Computed values

| Crystal | Case | Method | Remark | Result |
|---|---|---|---|---|
| N-doped amorphous In-Ga-O (one N_O, In:Ga = 3:1) | O site with bonds to Ga (1.81, 1.99 Å) and In (2.10 Å) before defect formation, ε$_F$ at the CBM, μ = ½E(N$_2$) and ½E(O$_2$) | DD-PBE0 | a learned potential made the glass; not checked against measurements, and a related check on crystals missed; one site in one model | formation energy (charge +1) 4.92 eV |
| HCN(ads) → CH(ads) + N(ads) on HfN(100) (Hf/N termination) | - | harmonic transition-state theory on r²SCAN+rVV10//rev-vdW-DF2 | the same calculation in rev-vdW-DF2 missed its lab check on barriers; the program warned about an electronic state; a much lower path may exist | log10 of the forward rate constant in s⁻¹ (200 °C) -13.7; log10 of the forward rate constant in s⁻¹ (300 °C) -9.1; log10 of the forward rate constant in s⁻¹ (400 °C) -5.9; log10 of the backward rate constant in s⁻¹ (300 °C, per site at unit coverages) 6.0; log10 of the reaction probability per collision from the gas (300 °C) -6.7 |
| CoCl$_2$ + SiCl$_3$ → CoCl + SiCl$_4$ reaction with all species adsorbed on Co/Si-terminated CoSi(100) | - | rev-vdW-DF2 | this method missed its lab check; the top lies below the separated reactants or products | activation barrier from the separately adsorbed reactants 1.27 eV |
| a shorted capacitor of wurtzite Al0.67Sc0.33N (0001) between Ti-ended TiN(111) electrodes | 8 cation planes thick, ordered alloy with zigzag chains of the rarer cation, at -2% biaxial strain, rock-salt TiN strained to fit the film, abrupt single-domain model, at the interface that the polarization points toward | r²SCAN+rVV10 | not checked against measurements; the electrode is strained by up to 7.5% | areal density of contacts from the film's Sc to the electrode's Ti 26.4 per nm²; shortest length of contacts from the film's Sc to the electrode's Ti 2.77 Å; mean length of contacts from the film's Sc to the electrode's Ti 3.65 Å; areal density of contacts from the film's Al to the electrode's Ti 22.6 per nm²; shortest length of contacts from the film's Al to the electrode's Ti 3.01 Å; mean length of contacts from the film's Al to the electrode's Ti 3.04 Å |